{"compound": "Au₂SnBi₂", "space_group": "P2₁/m", "method": "r²SCAN", "remark": "doubtful", "electronic density of states near the Fermi level (within about 0.2 eV) [states/eV per atom]": 0.342}
{"compound": "Mn₂ZrGe₂", "space_group": "I4/mmm", "method": "DFT-LDA", "electronic density of states near the Fermi level (within about 0.2 eV) [states/eV per atom]": 0.505, "spin polarisation near the Fermi level [%]": -8.39, "maximum local spin moment [μB]": 2.503}